Computed values

crystal  case  theory  remark  highest temperature of the ALD window (scanned from 50 to 400 °C) [°C]
thermal NiCp2/O$_3$ ALD of Ni on Ni(111)  doses: 10 Pa for 2 s then 100 Pa for 10 s, with 5 s purges  a mean-field microkinetic model on r²SCAN+rVV10//rev-vdW-DF2 (worse than guessing on published processes)  this model missed its lab check; the growth of metal is probably false, as such processes give oxides; the model has no sink for the precursor's carbon, so any that stays limits growth; no sign that the precursor is stable; saturation is unsure, as dense layers rebuild the surface  400